formula, symmetry, system, theory, remark, result
CuGeNS, R3m, -, SCAN, -, V/N 20.1 Å³/atom
MnBeS2, "I-42d, no. 122", at 1.5 GPa, WC, -, V/N 16.4 Å³/atom
InBa, "P-1, no. 2", -, r2SCAN, -, Debye temperature Θ_D from the average sound velocity 139.7 K
Mn3GeN2, P63/mmc, -, MACE-MPA-0 (machine-learned potential), without LO-TO splitting, highest Γ-point phonon frequency 318 cm-1